Simulation summary

When La6CoCl11 [P42/n] is calculated with r2SCAN+rVV10, the volume is 25.6 Å³/atom.
We ran r2SCAN+rVV10 shifted to the HSE06 gap on RbPtPaSe3 [Cmcm, #63] and found that its computed onset above band gap is 0.25 eV, its onset of direct absorption at 10 per μm is 2.10 eV, its direct absorption at 589 nm is 10 per μm and its efficiency of an ideal solar cell 0.5 μm thick by direct absorption is 25.9 %.
When RbLi2ScSb2 [P-3m1] is calculated with r2SCAN+rVV10, the energy above hull is 37 meV/atom, the cohesive energy is 3.13 eV/atom, the density is 4.03 g/cm³ and the formation energy with spin-orbit coupling is -0.819 eV/atom.
When Cs3TlCe2Se6 [C2/m, #12] is calculated with r2SCAN+rVV10, the hole mass (at 18° from [10−1]) is 1.5 m_e, the hole mass (along b) is 3.5 m_e and the hole mass (at 12° from [101]) is 8.8 m_e.
We ran r²SCAN on TaVMn2 [P4/mmm, #123] and found that its states at Fermi level with spin-orbit coupling is 0.23 per eV per atom and its cohesive energy with spin-orbit coupling is 4.75 eV/atom.
When Nb2Au [Fmmm, #69] is calculated with r²SCAN, the states at the Fermi level is 0.65 per eV per atom.
When Cs2RhAgH6 [P-3m1, #164] is calculated with r²SCAN, the computed band gap is 3.03 eV.
We ran r²SCAN on Pt2InSn [Pmmn, #59] and found that its elastic constant (C11) is 165 GPa, its elastic constant (C12) is 91.5 GPa, its elastic constant (C13) is 133 GPa, its elastic constant (C22) is 292 GPa, its elastic constant (C23) is 90.4 GPa and its elastic constant (C33) is 167 GPa.
When La2Ni4BiSb3 [P-4m2, #115] is calculated with r²SCAN, the field gradient Vzz (La) is 2.43 ×10²¹ V/m², the field gradient's asymmetry (La) is 0.31, the quadrupole coupling size (La) is 12.1 MHz, the highest NQR line (La) is 2.57 MHz, the field gradient Vzz (Bi) is -48.8 ×10²¹ V/m² and the field gradient's asymmetry (Bi) is 0.00.
We ran r²SCAN on BaCaMg2In4 [R-3m, #166] and found that its mean Bader charge (Ba) is 1.25 e, its mean Bader charge (Ca) is 1.30 e, its mean Bader charge (Mg) is 1.39 e and its mean Bader charge (In) is -1.33 e.
When Fr2RbAsCl6 [Fm-3m, #225] is calculated with r2SCAN+rVV10, the electrons per atom (filled shells, Rb 4p) is 6.0, the band centre from the valence band top (filled shells, Rb 4p) is -9.30 eV, the electrons per atom (filled shells, As 4s) is 2.0, the band centre from the valence band top (filled shells, As 4s) is -8.92 eV, the electrons per atom (filled shells, As 4p) is 2.2 and the electrons per atom (filled shells, Cl 3p) is 5.6.
When LuAl [Pbcm, #57] is calculated with r²SCAN (remark: metallic, and in good metals electrons carry most of the heat), the bulk over shear modulus is 1.45, the longitudinal sound speed is 4.28 km/s, the transverse sound speed is 2.57 km/s, the mean sound speed is 2.84 km/s, the Debye temperature is 303 K and the minimum lattice thermal conductivity is 0.67 W/(m K).
We ran r²SCAN on Zr5TiZn6 [Cmmm] and found that its mean Bader charge (Zr) is 1.10 e, its mean Bader charge (Ti) is 1.05 e and its mean Bader charge (Zn) is -1.09 e.
When Ca4Ag5Si3 [Cm, #8] is calculated with r²SCAN, the states at the Fermi level is 0.34 per eV per atom.
We ran r2SCAN + SOC on Ba2GeTe2S2 [P2_1/m, #11] and found that its valence spin splitting is 0.00 meV, its valence spin splitting coefficient α is 0.00 eV Å, its conduction spin splitting is 0.00 meV and its conduction spin splitting coefficient α is 0.00 eV Å.
When In2CrZr2Se6 [C2/m, #12] is calculated with r2SCAN+rVV10, the mean Bader charge (In) is 0.70 e, the mean Bader charge (Cr) is 1.16 e, the mean Bader charge (Zr) is 1.98 e and the mean Bader charge (Se) is -1.09 e.